At the HSE06 ΔSCF on r2SCAN+rVV10 geometries level, a Mo atom (in ClMoO2; bonded to 2 O and Cl, and to O of the surface) of reacted MoO2Cl2 (split into ClMoO2 (on O) and Cl (on Ga)) on InGaZnO4 (amorphous, 6.9 surface OH per nm²) (adsorbed at an areal density of 0.86/nm²) (remark: its lab check passed, but had no case like this; one small patch, and a learned potential made the glass; the surface is metastable, as it has a lower form; its calibration, in a metal, may not carry over; other products may be lower; less sure, as electrons probably drifted into a level that the hole pulls down; functionals disagree widely; less sure for a transition metal in a compound) shows a core-level Mo 3d5/2 binding energy (from the vacuum level of the adsorbate-free surface, calibrated to one measured line) of 238.32 eV.